Q: What does r²SCAN+rVV10 give for the band of the antisymmetric C-H stretch of CH3 bonded to Si (2 modes per cell) at the reacting site before the step F* + SiMe3* → SiMe3F (earlier: SiMe3F dissociates at its bond to F) on bare Mo(110) (1.1 nm² cell) (remark: such values missed their lab check in r2SCAN+rVV10)?
A: The harmonic frequency ω of the band's lowest-frequency mode is 3084 1/cm and the maximum harmonic wavenumber among the band's modes is 3111 1/cm.